When CsAgI2 (space group I4/mcm) (element: Ag, temperature: 400, vacancies: 2) is calculated with PET-MAD, by classical dynamics (remark: an upper limit), the log₁₀ of the silver self-diffusion coefficient (or its upper limit) from molecular dynamics with a universal machine-learning potential at 400 K with 2% of Ag sites vacant is -6.47 cm²/s and the log₁₀ σ_Ag (ionic, 400 K, 2% of Ag sites vacant, universal-potential MD, value or upper limit) is -2.04 S/cm.